We ran DFT-LDA on Al$_{3}$Cu$_{2}$ (space group P$\bar{3}$m1) and found that its density of states within about 0.2 eV of the Fermi level is 0.267 states/eV per atom. We ran MS-B86bl on monteponite (cadmium monoxide) (+2.4% biaxial strain in the (001) plane) and found that its density of states within about 0.2 eV of the Fermi level is 0.172 states/eV per atom, its mean Fermi velocity is 2.227 10⁵ m/s, its energy relative to the unstrained cell is 7.546 meV/atom and its mean in-plane stress, positive in tension is 3.668 GPa. When BPd$_{2}$ (space group Pnnm) (-2.4% biaxial strain in the (100) plane) is calculated with DFT-LDA, the density of states within about 0.2 eV of the Fermi level is 0.270 states/eV per atom. When Hf$_{3}$Si$_{2}$ (space group P4/mbm) (-3% biaxial strain in the (110) plane, other dimensions held) is calculated with HSE03, the density of states within about 0.2 eV of the Fermi level is 0.567 states/eV per atom, the energy relative to the unstrained cell is 37.78 meV/atom and the mean in-plane stress, positive in tension is -11.86 GPa.